Relaxed structures from a DFT study of an O vacancy near the interface of amorphous SiO2 on β-Ga2O3(-201)

They can include metastable forms and reference structures, such as a clean host or a free molecule. Learned potentials proposed many of the starting structures, and made any amorphous part.

A reaction's end (Ga60HO155Si33, charge +1), relaxed in r2SCAN:
249
Lattice="10.5862 0 0 0.3246 10.5813 0 0 0 27.0751" pbc="T T T"
Ga 4.114 6.866 0.323
Ga 8.014 0.597 0.391
Ga 10.28 2.895 0.666
Ga 1.774 4.774 0.691
O 9.803 1.11 0.846
O 3.531 5.179 0.819
O 5.845 7.186 0.91
O 8.07 9.396 0.902
O 1.456 3.026 1.092
O 8.973 6.54 1.074
O 2.104 0.325 1.207
Ga 6.396 8.85 1.347
O 10.786 8.879 1.28
O 6.961 1.648 1.422
O 3.053 8.005 1.415
O 4.139 2.389 1.479
O 6.314 4.482 1.466
O 5.151 10.121 1.53
O 9.088 3.865 1.596
O 0.849 5.981 1.699
Ga 4.574 4.101 2.214
Ga 0.169 0.079 2.29
Ga 7.457 3.244 2.324
Ga 6.604 6.112 2.336
Ga 9.051 8.459 2.285
Ga 5.334 1.221 2.35
Ga 2.495 2.102 2.399
Ga 3.544 9.617 2.435
Ga 1.492 7.549 2.451
Ga 9.71 5.464 2.558
O 7.221 8.003 2.992
O 0.808 1.535 3.306
O 1.723 9.325 3.343
O 9.542 10.056 3.272
O 2.992 3.69 3.392
O 5.091 5.687 3.387
O 10.061 7.287 3.431
O 3.502 0.754 3.466
O 5.799 2.879 3.467
O 7.968 5.315 3.465
O 6.381 0.102 3.648
O 8.548 2.28 3.672
O 4.557 8.547 3.694
O 0.149 4.383 3.75
O 2.332 6.542 3.812
Ga 8.049 0.606 4.18
Ga 10.246 2.683 4.21
Ga 1.864 4.82 4.248
Ga 4.062 6.878 4.273
Ga 6.216 9.046 4.277
Ga 1.553 9.423 5.236
Ga 3.424 0.939 5.311
Ga 5.604 3.081 5.274
Ga 7.783 5.226 5.306
Ga 9.947 7.32 5.298
O 5.103 1.411 5.893
O 7.29 3.556 5.886
O 9.47 5.652 5.913
O 1.035 7.776 5.876
O 3.225 9.844 5.864
O 0.061 0.04 6.017
O 6.589 6.419 6.03
O 8.732 8.511 6.002
O 7.897 0.716 6.061
O 2.267 2.145 6.086
O 10.104 2.812 6.084
O 4.446 4.257 6.086
O 1.689 4.914 6.112
O 3.859 7.032 6.118
O 6.026 9.169 6.099
Ga 9.399 10.039 7.038
Ga 6.106 0.361 7.132
Ga 0.71 1.559 7.086
Ga 8.311 2.458 7.077
Ga 2.906 3.668 7.122
Ga 10.519 4.543 7.115
Ga 5.062 5.791 7.105
Ga 2.093 6.667 7.089
Ga 7.207 7.924 7.111
Ga 4.242 8.802 7.126
O 9.508 1.216 8.087
O 3.284 5.412 8.125
O 0.55 6.077 8.147
O 5.455 7.55 8.103
O 2.695 8.197 8.129
O 7.624 9.678 8.093
O 4.869 10.353 8.139
O 6.793 1.872 8.195
O 1.111 3.311 8.167
O 8.964 3.94 8.191
O 1.704 0.494 8.339
O 6.099 4.724 8.337
O 8.248 6.819 8.311
O 10.411 8.96 8.269
O 3.924 2.617 8.394
Ga 9.946 7.279 8.827
Ga 7.783 5.144 8.91
Ga 1.52 9.392 8.861
Ga 3.385 0.945 8.979
Ga 5.606 3.062 8.973
Ga 9.338 1.351 9.916
Ga 0.95 3.425 10.035
Ga 3.122 5.53 9.968
Ga 5.262 7.686 9.954
Ga 7.417 9.834 9.951
O 6.98 8.108 10.43
O 9.136 10.271 10.436
O 4.808 5.987 10.485
O 0.392 1.781 10.608
O 2.62 3.892 10.634
O 9.815 7.31 10.688
O 4.181 8.931 10.693
O 1.314 9.431 10.702
O 3.143 1.153 10.799
O 5.603 3.243 10.839
O 7.651 5.2 10.795
O 2.031 6.774 10.776
O 5.978 0.374 10.85
O 10.356 4.576 10.943
O 8.302 2.299 11.269
Ga 7.976 7.04 11.603
Ga 10.217 9.175 11.601
Ga 0.493 6.184 11.68
Ga 2.692 8.377 11.745
Ga 5.73 4.937 11.788
Ga 1.482 0.697 11.906
Ga 6.407 1.856 11.999
Ga 3.541 2.798 12.006
Ga 8.771 4.145 11.99
Ga 4.656 10.459 11.96
O 8.656 8.642 12.479
O 10.38 0.16 12.668
O 6.367 6.47 12.652
O 2.932 10.006 12.705
O 4.75 1.591 12.811
O 4.205 4.414 12.847
O 0.687 7.851 12.831
Ga 9.12 1.412 12.87
O 1.927 2.306 12.944
O 1.399 5.171 13.038
O 8.952 5.945 12.96
O 3.64 7.296 13.024
O 6.966 3.668 13.2
O 5.686 9.388 13.196
O 7.491 0.761 13.397
O 9.671 3.1 13.363
Ga 7.469 9.524 13.514
Ga 3.092 5.679 13.553
Ga 0.831 3.539 13.727
Ga 5.378 7.646 13.719
Si 8.377 6.585 14.418
Si 0.527 7.865 14.455
O 7.363 7.868 14.536
Si 6.958 3.885 14.836
O 0.834 9.374 14.937
O 1.635 6.874 15.093
O 9.748 7.22 15.054
O 7.749 5.274 15.184
O 4.825 7.284 15.421
O 5.47 3.933 15.525
O 0.722 4.172 15.464
O 7.675 2.603 15.595
O 3.123 5.158 15.641
O 9.226 0.378 15.73
Si 1.482 5.493 15.945
Si 0.47 10.38 16.114
O 1.069 1.133 16.362
Si 8.086 1.305 16.409
Si 4.146 4.11 16.412
O 3.169 2.819 16.495
Si 4.854 8.104 16.76
O 3.891 9.439 16.862
O 6.897 0.508 17.119
O 6.378 8.602 17.134
Si 2.077 1.997 17.339
H 10.008 2.057 17.439
O 0.932 5.91 17.392
O 0.496 9.498 17.454
O 9.088 1.857 17.723
O 4.455 4.619 17.925
O 4.273 7.214 18.007
Si 6.727 9.841 18.095
O 8.183 4.176 18.2
O 2.975 1.078 18.284
O 1.088 2.854 18.335
Si 3.78 10.129 18.335
Si 10.718 6.284 18.748
O 9.1 6.512 18.697
Si 4.841 5.946 18.807
O 6.455 6.125 18.835
O 5.325 10.158 18.893
Si 0.978 9.181 18.969
Si 8.668 2.895 19.067
Si 7.895 5.508 19.1
O 7.954 9.521 19.105
O 2.558 9.437 19.165
O 0.751 7.634 19.335
O 7.325 2.167 19.608
Si 0.364 3.417 19.715
O 0.385 5.032 19.731
O 10.522 10.096 19.838
O 4.254 5.929 20.308
Si 8.994 9.76 20.334
O 7.938 4.892 20.614
Si 6.996 1.54 21.104
O 1.086 3.021 21.088
O 8.123 0.407 21.213
O 5.509 0.935 21.262
O 9.115 8.5 21.332
O 3.339 10.217 21.676
O 3.396 2.251 21.898
Si 4.33 5.555 21.901
Si 7.276 4.356 22.025
Si 4.098 0.825 22.082
O 7.355 2.738 22.115
O 5.701 4.696 22.077
Si 2.22 3.29 22.246
O 2.956 4.733 22.214
O 0.897 8.751 22.514
Si 9.845 8.617 22.793
Si 2.167 9.758 22.779
O 4.456 6.805 22.92
O 1.178 0.579 23.201
O 8.232 4.942 23.163
O 9.303 9.966 23.517
O 4.446 0.62 23.65
O 9.336 7.314 23.601
O 1.493 3.052 23.691
O 3.045 9.214 24.009
Si 8.247 6.226 24.156
O 6.71 6.657 24.232
Si 5.202 7.219 24.342
Si 0.942 1.671 24.359
O 5.535 8.819 24.445
Si 4.399 9.933 24.585
O 9.951 1.577 24.713
Si 9.024 0.223 24.904
O 8.681 5.79 25.63
O 4.288 6.801 25.586
O 7.703 0.706 25.663
O 1.708 1.345 25.757
O 9.981 9.703 25.923
O 4.127 10.429 26.101
O 10.804 7.214 26.307
O 1.851 9.311 26.349
Si 2.299 0.117 26.659
O 10.704 4.63 26.716
Si 0.401 8.756 26.709
Si 9.774 6.029 26.781

A reaction's end (Ga60HO155Si33, charge +1), relaxed in r2SCAN:
249
Lattice="10.5862 0 0 0.3246 10.5813 0 0 0 27.0751" pbc="T T T"
Ga 4.106 6.873 0.319
Ga 8.005 0.607 0.384
Ga 10.271 2.906 0.661
Ga 1.765 4.784 0.687
O 9.796 1.119 0.835
O 3.523 5.188 0.818
O 5.836 7.193 0.909
O 8.061 9.407 0.901
O 1.449 3.034 1.082
O 8.968 6.553 1.074
O 2.093 0.345 1.197
Ga 6.388 8.857 1.344
O 10.776 8.893 1.276
O 6.955 1.656 1.421
O 3.041 8.018 1.404
O 4.134 2.397 1.477
O 6.308 4.49 1.467
O 5.144 10.13 1.529
O 9.081 3.874 1.596
O 0.843 5.989 1.698
Ga 4.567 4.109 2.214
Ga 0.16 0.089 2.284
Ga 5.328 1.229 2.35
Ga 7.451 3.251 2.324
Ga 6.597 6.119 2.336
Ga 9.044 8.467 2.282
Ga 2.487 2.11 2.393
Ga 1.486 7.557 2.448
Ga 3.537 9.625 2.428
Ga 9.704 5.472 2.557
O 7.214 8.009 2.989
O 0.8 1.544 3.3
O 1.718 9.333 3.338
O 9.536 10.064 3.269
O 2.984 3.697 3.388
O 5.084 5.693 3.386
O 10.057 7.296 3.429
O 3.494 0.76 3.463
O 5.794 2.884 3.468
O 7.963 5.322 3.465
O 6.375 0.108 3.648
O 8.543 2.286 3.672
O 4.55 8.553 3.689
O 0.143 4.389 3.75
O 2.327 6.549 3.808
Ga 8.044 0.611 4.18
Ga 10.241 2.689 4.211
Ga 1.858 4.827 4.247
Ga 4.056 6.884 4.273
Ga 6.209 9.052 4.274
Ga 1.554 9.425 5.234
Ga 3.424 0.94 5.309
Ga 5.607 3.081 5.276
Ga 7.786 5.226 5.307
Ga 9.948 7.322 5.297
O 5.104 1.411 5.892
O 7.293 3.556 5.887
O 9.473 5.653 5.914
O 1.038 7.778 5.875
O 3.226 9.844 5.863
O 0.064 0.041 6.018
O 6.591 6.418 6.032
O 8.735 8.512 6.002
O 7.9 0.717 6.062
O 2.268 2.145 6.089
O 10.106 2.813 6.086
O 4.448 4.256 6.089
O 1.691 4.916 6.113
O 3.86 7.032 6.119
O 6.027 9.168 6.097
Ga 9.401 10.039 7.038
Ga 6.108 0.36 7.131
Ga 0.711 1.559 7.089
Ga 8.314 2.458 7.082
Ga 2.908 3.667 7.123
Ga 10.521 4.544 7.118
Ga 5.065 5.79 7.106
Ga 2.094 6.667 7.091
Ga 7.21 7.923 7.109
Ga 4.244 8.801 7.127
O 9.512 1.216 8.094
O 3.288 5.411 8.128
O 0.554 6.078 8.149
O 5.459 7.548 8.104
O 2.698 8.194 8.132
O 7.627 9.676 8.091
O 4.87 10.352 8.136
O 6.794 1.871 8.191
O 1.115 3.313 8.172
O 8.968 3.942 8.193
O 1.708 0.492 8.341
O 6.102 4.724 8.34
O 8.251 6.819 8.313
O 10.413 8.959 8.268
O 3.926 2.618 8.399
Ga 9.948 7.278 8.83
Ga 7.786 5.145 8.914
Ga 1.522 9.391 8.861
Ga 3.389 0.943 8.98
Ga 5.611 3.059 8.973
Ga 9.354 1.344 9.928
Ga 7.428 9.827 9.95
Ga 0.96 3.421 10.041
Ga 3.135 5.521 9.971
Ga 5.274 7.678 9.957
O 6.991 8.103 10.434
O 9.146 10.261 10.436
O 4.82 5.98 10.493
O 0.413 1.773 10.61
O 2.628 3.888 10.647
O 9.824 7.305 10.691
O 4.19 8.922 10.694
O 1.323 9.416 10.704
O 5.981 0.368 10.835
O 3.154 1.147 10.802
O 5.619 3.233 10.84
O 7.661 5.197 10.8
O 2.042 6.746 10.806
O 10.369 4.564 10.965
O 8.328 2.294 11.281
Ga 7.987 7.039 11.609
Ga 10.224 9.17 11.604
Ga 0.489 6.173 11.701
Ga 2.7 8.37 11.744
Ga 5.759 4.928 11.789
Ga 1.496 0.692 11.912
Ga 6.428 1.837 11.991
Ga 3.562 2.782 12
Ga 8.777 4.134 12.006
Ga 4.673 10.447 11.961
O 8.67 8.636 12.494
O 10.393 0.156 12.666
O 6.383 6.463 12.663
O 2.945 9.998 12.705
O 4.769 1.58 12.808
O 4.227 4.397 12.844
O 0.7 7.833 12.835
Ga 9.133 1.405 12.906
O 1.95 2.298 12.957
O 8.974 5.944 12.958
O 3.655 7.29 13.023
O 1.392 5.159 13.097
O 7.006 3.673 13.195
O 5.706 9.377 13.196
O 7.493 0.753 13.369
O 9.693 3.093 13.392
Ga 3.11 5.665 13.509
Ga 7.486 9.519 13.538
Ga 5.392 7.641 13.729
Ga 0.851 3.509 13.762
Si 8.401 6.578 14.423
Si 0.542 7.859 14.457
O 7.384 7.859 14.555
Si 7.017 3.868 14.84
O 0.831 9.363 14.928
O 1.666 6.888 15.107
O 9.777 7.194 15.063
O 7.803 5.26 15.188
O 4.817 7.305 15.425
O 5.522 3.969 15.508
O 0.781 4.139 15.541
O 7.702 2.586 15.589
O 9.225 0.372 15.681
O 3.149 5.144 15.654
Si 1.53 5.514 15.948
Si 0.464 10.413 16.07
O 1.153 1.124 16.163
O 3.291 2.743 16.399
Si 4.197 4.096 16.388
Si 8.133 1.309 16.466
Si 4.827 8.099 16.779
O 3.858 9.435 16.887
O 6.859 0.47 17.017
Si 2.135 1.938 17.149
O 6.336 8.585 17.194
H 0.64 3.534 17.348
O 0.922 5.888 17.39
O 0.566 9.587 17.443
O 9.028 1.756 17.755
O 4.44 4.571 17.922
O 4.235 7.17 17.991
O 1.107 3.023 18.065
Si 6.705 9.883 18.069
O 8.233 4.173 18.198
O 2.83 1.078 18.283
Si 3.75 10.147 18.348
Si 10.689 6.306 18.728
O 9.077 6.524 18.681
Si 4.836 5.913 18.787
O 6.447 6.077 18.781
Si 8.63 2.781 18.931
O 5.3 10.255 18.865
Si 0.986 9.21 18.958
Si 7.892 5.489 19.096
O 7.925 9.58 19.1
O 2.569 9.428 19.208
O 0.74 7.652 19.288
O 7.262 2.249 19.636
Si 0.255 3.425 19.72
O 0.344 5.029 19.7
O 10.526 10.101 19.832
O 4.267 5.914 20.294
Si 8.988 9.8 20.311
O 7.923 4.955 20.632
O 1.161 2.976 20.95
Si 7.005 1.575 21.113
O 8.17 0.475 21.183
O 5.542 0.911 21.301
O 9.089 8.539 21.316
O 3.356 10.203 21.683
O 3.418 2.234 21.874
Si 4.33 5.548 21.889
Si 7.277 4.374 22.027
Si 4.117 0.808 22.092
O 7.361 2.759 22.142
O 5.695 4.694 22.09
Si 2.235 3.269 22.184
O 2.948 4.72 22.168
O 0.884 8.753 22.497
Si 9.828 8.639 22.773
Si 2.163 9.749 22.769
O 4.431 6.796 22.914
O 1.171 0.574 23.175
O 8.235 4.956 23.169
O 9.293 9.988 23.503
O 1.457 3.046 23.603
O 9.316 7.338 23.584
O 4.426 0.627 23.668
O 3.026 9.211 24.013
Si 8.237 6.246 24.15
O 6.694 6.66 24.22
Si 0.939 1.673 24.324
Si 5.185 7.217 24.332
O 5.516 8.818 24.432
Si 4.381 9.929 24.59
O 9.955 1.579 24.705
Si 9.012 0.235 24.895
O 8.672 5.824 25.627
O 4.276 6.803 25.581
O 7.697 0.731 25.656
O 1.728 1.37 25.718
O 9.946 9.701 25.915
O 4.115 10.421 26.108
O 10.805 7.227 26.308
O 1.821 9.348 26.335
Si 2.287 0.142 26.648
O 10.693 4.644 26.712
Si 0.383 8.773 26.703
Si 9.768 6.046 26.778

A reaction's end (Ga60HO155Si33, charge +1), relaxed in r2SCAN:
249
Lattice="10.5862 0 0 0.3246 10.5813 0 0 0 27.0751" pbc="T T T"
Ga 4.11 6.877 0.323
Ga 8.008 0.604 0.399
Ga 10.274 2.902 0.672
Ga 1.768 4.781 0.689
O 9.801 1.114 0.84
O 3.527 5.187 0.804
O 5.842 7.193 0.907
O 8.067 9.401 0.899
O 1.454 3.03 1.078
O 8.97 6.552 1.079
O 2.105 0.333 1.204
O 10.781 8.89 1.276
O 6.955 1.657 1.423
O 3.048 8.013 1.414
Ga 6.392 8.856 1.35
O 4.137 2.395 1.476
O 6.311 4.489 1.465
O 5.146 10.128 1.527
O 9.082 3.874 1.596
O 0.844 5.989 1.694
Ga 4.571 4.107 2.213
Ga 0.164 0.082 2.293
Ga 7.452 3.251 2.329
Ga 6.6 6.117 2.336
Ga 9.048 8.462 2.284
Ga 5.329 1.227 2.354
Ga 2.492 2.108 2.394
Ga 3.542 9.622 2.439
Ga 1.489 7.554 2.455
Ga 9.707 5.47 2.564
O 7.219 8.006 2.99
O 0.804 1.544 3.297
O 1.72 9.331 3.342
O 9.537 10.06 3.269
O 2.986 3.699 3.382
O 5.085 5.693 3.381
O 10.062 7.293 3.431
O 3.5 0.76 3.466
O 5.795 2.884 3.468
O 7.964 5.318 3.466
O 6.38 0.103 3.644
O 8.548 2.281 3.668
O 0.15 4.384 3.746
O 4.557 8.549 3.69
O 2.331 6.544 3.808
Ga 8.047 0.609 4.184
Ga 10.245 2.687 4.214
Ga 1.862 4.823 4.251
Ga 4.06 6.881 4.276
Ga 6.216 9.049 4.28
Ga 1.554 9.426 5.24
Ga 3.425 0.941 5.313
Ga 5.607 3.083 5.278
Ga 7.785 5.228 5.31
Ga 9.949 7.323 5.302
O 5.107 1.41 5.889
O 7.294 3.556 5.883
O 9.475 5.652 5.909
O 1.04 7.776 5.873
O 3.229 9.844 5.86
O 0.062 0.044 6.015
O 6.59 6.421 6.029
O 8.733 8.514 5.999
O 7.899 0.717 6.061
O 2.267 2.148 6.085
O 10.106 2.814 6.085
O 4.447 4.26 6.085
O 1.691 4.917 6.113
O 3.861 7.034 6.119
O 6.028 9.169 6.1
Ga 9.401 10.041 7.042
Ga 6.108 0.361 7.134
Ga 0.711 1.561 7.09
Ga 8.314 2.459 7.082
Ga 2.907 3.67 7.125
Ga 10.521 4.546 7.12
Ga 5.064 5.792 7.109
Ga 2.095 6.669 7.094
Ga 7.21 7.925 7.114
Ga 4.244 8.803 7.129
O 9.511 1.217 8.091
O 3.287 5.414 8.127
O 0.552 6.08 8.148
O 5.459 7.549 8.105
O 2.697 8.198 8.129
O 7.628 9.678 8.092
O 4.87 10.353 8.134
O 6.793 1.873 8.189
O 1.115 3.313 8.169
O 8.966 3.944 8.19
O 1.709 0.491 8.335
O 6.105 4.724 8.335
O 8.255 6.818 8.309
O 10.416 8.958 8.265
O 3.928 2.617 8.391
Ga 9.949 7.28 8.835
Ga 7.786 5.146 8.916
Ga 1.522 9.393 8.866
Ga 3.389 0.945 8.978
Ga 5.61 3.062 8.973
Ga 9.348 1.347 9.927
Ga 0.957 3.426 10.04
Ga 3.131 5.53 9.973
Ga 5.273 7.679 9.961
Ga 7.428 9.828 9.954
O 6.993 8.101 10.427
O 9.148 10.261 10.43
O 4.819 5.98 10.489
O 0.409 1.776 10.6
O 2.63 3.89 10.634
O 9.824 7.311 10.695
O 4.189 8.923 10.696
O 1.321 9.425 10.706
O 5.979 0.369 10.835
O 3.153 1.147 10.795
O 5.614 3.237 10.837
O 7.66 5.199 10.798
O 2.038 6.768 10.79
O 10.367 4.575 10.955
O 8.316 2.296 11.27
Ga 7.985 7.043 11.613
Ga 10.223 9.176 11.611
Ga 0.496 6.185 11.698
Ga 5.753 4.928 11.792
Ga 2.699 8.374 11.75
Ga 1.491 0.695 11.905
Ga 6.423 1.843 11.991
Ga 3.558 2.788 11.996
Ga 8.775 4.138 11.998
Ga 4.668 10.452 11.961
O 8.661 8.645 12.488
O 10.389 0.162 12.665
O 6.377 6.469 12.651
O 2.941 10.004 12.704
O 4.763 1.585 12.803
O 4.223 4.402 12.841
O 0.695 7.848 12.849
Ga 9.127 1.407 12.902
O 1.943 2.303 12.933
O 8.966 5.948 12.964
O 3.647 7.296 13.034
O 1.41 5.173 13.058
O 6.988 3.673 13.198
O 5.697 9.381 13.198
O 7.486 0.759 13.368
O 9.684 3.098 13.363
Ga 3.115 5.667 13.533
Ga 7.479 9.525 13.536
Ga 0.846 3.524 13.723
Ga 5.391 7.641 13.725
Si 8.389 6.581 14.425
Si 0.534 7.879 14.475
O 7.371 7.863 14.544
Si 6.988 3.868 14.844
O 0.841 9.383 14.952
O 1.632 6.889 15.138
O 9.755 7.22 15.07
O 7.772 5.267 15.189
O 4.841 7.255 15.422
O 5.489 3.95 15.514
O 0.738 4.154 15.456
O 7.68 2.589 15.598
O 3.131 5.155 15.643
O 9.218 0.379 15.667
Si 1.493 5.475 15.921
Si 0.454 10.431 16.097
O 1.114 1.134 16.306
O 3.197 2.794 16.442
Si 4.159 4.091 16.392
Si 8.124 1.306 16.457
Si 4.861 8.068 16.765
O 3.907 9.409 16.852
O 6.862 0.441 17.007
O 6.38 8.534 17.178
Si 2.082 1.999 17.287
O 0.899 5.836 17.392
O 0.486 9.541 17.448
O 9.014 1.735 17.755
O 4.44 4.578 17.922
O 4.254 7.172 17.999
Si 6.735 9.839 18.05
O 8.245 4.177 18.205
O 2.961 1.07 18.251
O 1.227 2.941 18.346
Si 3.795 10.133 18.305
Si 10.68 6.37 18.651
O 9.08 6.504 18.708
Si 4.827 5.906 18.794
O 6.441 6.064 18.836
Si 8.66 2.78 18.917
Si 0.99 9.234 18.945
O 5.338 10.174 18.867
Si 7.883 5.466 19.118
O 2.574 9.435 19.149
O 7.971 9.551 19.074
O 0.745 7.661 19.295
O 7.289 2.273 19.645
Si 0.344 3.277 19.656
O 0.431 5.087 19.759
O 10.549 10.113 19.858
O 4.232 5.907 20.298
Si 8.997 9.799 20.305
O 7.963 4.953 20.658
H 0.647 5.362 20.665
Si 6.996 1.583 21.103
O 1.037 3.12 21.099
O 8.136 0.456 21.176
O 5.514 0.952 21.274
O 9.104 8.537 21.312
O 3.333 10.217 21.665
O 3.362 2.245 21.84
Si 4.332 5.554 21.893
Si 7.282 4.366 22.039
Si 4.092 0.829 22.064
O 5.699 4.698 22.075
O 7.355 2.752 22.153
Si 2.218 3.286 22.246
O 2.934 4.742 22.197
O 0.882 8.761 22.502
Si 9.823 8.649 22.779
Si 2.154 9.77 22.766
O 4.439 6.804 22.912
O 1.163 0.597 23.174
O 8.231 4.951 23.188
O 9.283 9.992 23.506
O 4.403 0.654 23.643
O 9.326 7.331 23.574
O 1.498 3.053 23.688
O 3.022 9.232 24.004
Si 8.238 6.251 24.159
O 6.701 6.683 24.215
Si 5.192 7.241 24.328
Si 0.939 1.668 24.356
O 5.518 8.844 24.393
Si 4.381 9.952 24.572
O 9.95 1.585 24.711
Si 9.016 0.235 24.904
O 8.672 5.833 25.635
O 4.287 6.836 25.58
O 7.7 0.717 25.668
O 1.716 1.34 25.741
O 9.982 9.704 25.903
O 4.128 10.428 26.096
O 10.806 7.223 26.307
O 1.85 9.317 26.348
Si 2.302 0.119 26.66
O 10.693 4.641 26.712
Si 0.399 8.766 26.707
Si 9.772 6.044 26.787
